DFT results

hydroxylated monoclinic HfO2(-111) slab carrying 2.3 bridging and 2.3 terminal OH groups per square nanometer, band of the antisymmetric Hf-O stretch of OH bonded to two Hf (one mode per cell) at the reacting site after the step O-H* + HfI4 → O-HfI3* + HI, 1.3 nm² cell by rev-vdW-DF2 (remark: the product may have lower forms) -> mean length of the stretching bonds 2.114 Å